Calculated properties

TiCoPdGa in F-43m by DFT-r2SCAN => PDOS(E$_{F}$) of titanium 3d orbitals per eV per atom of Ti 0.72, PDOS(E$_{F}$) of cobalt 3d orbitals per eV per atom of Co 0.23, PDOS(E$_{F}$) of palladium 4d orbitals per eV per atom of Pd 0.22, PDOS(E$_{F}$) of gallium 4s orbitals per eV per atom of Ga 0.015, PDOS(E$_{F}$) of gallium 4p orbitals per eV per atom of Ga 0.20
Ba$_{3}$PtIn in C2/m by DFT-r2SCAN => PDOS(E$_{F}$) of barium 5d orbitals per eV per atom of Ba 0.63, PDOS(E$_{F}$) of platinum 5d orbitals per eV per atom of Pt 0.061, PDOS(E$_{F}$) of indium 5s orbitals per eV per atom of In 0.064, PDOS(E$_{F}$) of indium 5p orbitals per eV per atom of In 0.81
Cu3Au-type Ni$_{3}$Pt by DFT-r2SCAN => PDOS(E$_{F}$) of nickel 3d orbitals per eV per atom of Ni 1.43, PDOS(E$_{F}$) of platinum 5d orbitals per eV per atom of Pt 0.48
Ag$_{8}$Te in I4/mmm by DFT-r2SCAN => PDOS(E$_{F}$) of silver 4d orbitals per eV per atom of Ag 0.041, PDOS(E$_{F}$) of tellurium 5s orbitals per eV per atom of Te 0.020, PDOS(E$_{F}$) of tellurium 5p orbitals per eV per atom of Te 0.47
La2ZrIr4Ge3 in P-4m2 by DFT-r2SCAN => PDOS(E$_{F}$) of lanthanum 5d orbitals per eV per atom of La 0.48, PDOS(E$_{F}$) of lanthanum 4f orbitals per eV per atom of La 0.078, PDOS(E$_{F}$) of zirconium 4d orbitals per eV per atom of Zr 0.58, PDOS(E$_{F}$) of iridium 5d orbitals per eV per atom of Ir 0.27, PDOS(E$_{F}$) of germanium 4s orbitals per eV per atom of Ge 0.029, PDOS(E$_{F}$) of germanium 4p orbitals per eV per atom of Ge 0.28
Mg$_{5}$Rh$_{4}$Zn in P4/mmm by DFT-r2SCAN => PDOS(E$_{F}$) of rhodium 4d orbitals per eV per atom of Rh 0.53, PDOS(E$_{F}$) of zinc 3d orbitals per eV per atom of Zn 0.004
Na2HgCdF8 in P-1 by DFT-r2SCAN => PDOS(E$_{F}$) of mercury 5d orbitals per eV per atom of Hg 0.36, PDOS(E$_{F}$) of cadmium 4d orbitals per eV per atom of Cd 0.22, PDOS(E$_{F}$) of fluorine 2p orbitals per eV per atom of F 0.22
UCu5 in F-43m by DFT-r2SCAN => PDOS(E$_{F}$) of uranium 6d orbitals per eV per atom of U 0.65, PDOS(E$_{F}$) of uranium 5f orbitals per eV per atom of U 1.93, PDOS(E$_{F}$) of copper 3d orbitals per eV per atom of Cu 0.097
Ta$_{2}$Cr$_{3}$Si in R-3m by DFT-r2SCAN => PDOS(E$_{F}$) of tantalum 5d orbitals per eV per atom of Ta 0.29, PDOS(E$_{F}$) of chromium 3d orbitals per eV per atom of Cr 0.34, PDOS(E$_{F}$) of silicon 3p orbitals per eV per atom of Si 0.086
CoNi$_{9}$Ge$_{2}$ in P4/mmm by DFT-r2SCAN => PDOS(E$_{F}$) of cobalt 3d orbitals per eV per atom of Co 0.61, PDOS(E$_{F}$) of nickel 3d orbitals per eV per atom of Ni 0.66, PDOS(E$_{F}$) of germanium 4s orbitals per eV per atom of Ge 0.029, PDOS(E$_{F}$) of germanium 4p orbitals per eV per atom of Ge 0.12
Pt$_{4}$Cu$_{5}$Ag in Pmmm by DFT-r2SCAN => PDOS(E$_{F}$) of platinum 5d orbitals per eV per atom of Pt 0.64, PDOS(E$_{F}$) of copper 3d orbitals per eV per atom of Cu 0.27, PDOS(E$_{F}$) of silver 4d orbitals per eV per atom of Ag 0.044
Pr$_{2}$PdGa$_{12}$ in P4/nbm by DFT-r2SCAN => PDOS(E$_{F}$) of praseodymium 5d orbitals per eV per atom of Pr 0.37, PDOS(E$_{F}$) of palladium 4d orbitals per eV per atom of Pd 0.12, PDOS(E$_{F}$) of gallium 4s orbitals per eV per atom of Ga 0.058, PDOS(E$_{F}$) of gallium 4p orbitals per eV per atom of Ga 0.17